Calculated properties

formula, symmetry, functional, shortest distance from Te to its first shell of neighbours [Å], longest distance from Te to its first shell of neighbours [Å]
ordered In2S1.5Te1.5, "C2/m, no. 12", r²SCAN+rVV10, 2.802, 3.098
ordered PdTe0.5Se1.5, "Pc, no. 7", rev-vdW-DF2, 2.658, 2.717
indium(II) telluride (InTe), "C2/m, no. 12", PBE+D3(BJ), 2.905, 2.929
Tl2SnTe3, "C2/m, no. 12", rev-vdW-DF2, 2.760, 2.850
ordered MoSe0.75Te1.25, "Pm, no. 6", PBE+D3(BJ), 2.690, 2.802
HfSeTe, "P2/m, no. 10", PBE+D3(BJ), 2.864, 2.868
BiSbSeTe2, "Pm, no. 6", PBE+D3(BJ), 2.961, 3.146
ordered W0.75Mo0.25Te2, "Pm, no. 6", PBE+D3(BJ), 2.706, 2.816